DFT results

We ran rev-vdW-DF2//r2SCAN+rVV10 on the reaction OH* + AcOH → OAc* + H2O (AcOH = acetic acid) on amorphous MoO3 with 4.1 OH/nm² (model of the native oxide on Mo) (A = 1.46 nm² per cell) (remark: not checked against measurements; one patch of a glass that a learned potential made) and found that its reaction energy to the adsorbed products, relative to the separated reactants is -0.46 eV, its ΔEr for non-interacting reactants going to non-interacting products is 0.04 eV and its desorption energy of the gaseous by-product is 0.50 eV.
When the dissociation of adsorbed CH2CH into adsorbed CH2C and H on the Al/Co-terminated CoAl(110) surface is calculated with RPBE//rev-vdW-DF2 (remark: not checked against measurements), the ΔEr (each adsorbed species calculated separately) is -0.46 eV.
We ran ωB97M-V//r2SCAN+rVV10 on the reaction O-H* + Ru(EtCp)2 → O-Ru(EtCp)* + EtCpH (Ru(EtCp)2 = bis(ethylcyclopentadienyl)ruthenium) at a full inhibitor layer of butylphosphonic acid (bound by BuPO3H2 + OH* → PC4H10O3* + H2O; 4.7 per nm²), less one molecule per cell, on amorphous Ta2O5 with 4.7 OH per nm² (1.27 nm² cell) (remark: not checked against measurements; one patch of a glass that a learned potential made; the reference layer relaxed to a lower form; the slab has a lower form) and found that its reaction energy to the adsorbed products, relative to the separated reactants is 1.43 eV.
When CH3N(C)CH3* → CH3N(C)CH2* + H* on Cu(111) is calculated with optB88-vdW//rev-vdW-DF2 (remark: not checked against measurements), the ΔEr (each adsorbed species calculated separately) is 1.16 eV.
When the reaction O-[C3H9Si]* + MoO2Cl2 → O-MoOCl2(O[C3H9Si])* at a full inhibitor layer of (dimethylamino)trimethylsilane (bound by SiMe3(NMe2) + H* → SiC3H9* + C2H7N; 2.8 per nm²) on amorphous SiO2 with 4.1 OH/nm² (A = 1.45 nm² per cell) is calculated with optB88-vdW//r2SCAN+rVV10 (remark: not checked against measurements; one patch of a glass that a learned potential made; the slab has a lower form), the reaction energy to the adsorbed products, relative to the separated reactants is -0.36 eV.
When the surface reaction Mo(NH)I2(ads) + H(ads) → Mo(NH)I(ads) + HI(ads) on Mo/N-terminated β-Mo2N(001) is calculated with optB88-vdW//rev-vdW-DF2 (remark: this method puts whole depositions too far uphill; the program warned about an electronic state), the ΔEr (each adsorbed species calculated separately) is 1.82 eV.
When the reaction SiIOCH(CH3)2* → SiOCH(CH3)2* + I* on Si-terminated C54-TiSi2(111) is calculated with RPBE//rev-vdW-DF2 (remark: not checked against measurements), the ΔEr (each adsorbed species calculated separately) is 0.11 eV.
We ran PBE0-D3(BJ) on r2SCAN+rVV10 geometries on the reaction Si-O + H2O → Si-OH + H-O of one molecule with one Si-O bond in SiOₓ glass (x = 1.5, simulated as Si44O66) (one representative site, d(Si–O) = 1.6 Å, ∠Si–O–Si = 156°, attacked Si bound to 4 O, leaving O to 2 Si) (remark: the same calculation in r2SCAN+rVV10 missed its lab check on reaction energies; the glass is a bond-switching model; the attacked bond doesn't fully break) and found that its reaction energy relative to the gas-phase molecule and the pristine glass (negative = exothermic) is 0.44 eV.